Computed values

Task: estimate the GFN1-xTB (tight binding) result for Bi$_2$Te$_2$Se (space group R3m, no. 160) (-1.6% uniaxial strain along [1-100]).
Answer: volume 29 Å^3/atom

Q: What does HSE give for CaSrTi$_2$O$_6$ (space group P4/mmm, no. 123)?
A: The calculated min. direct gap is 3.534 eV.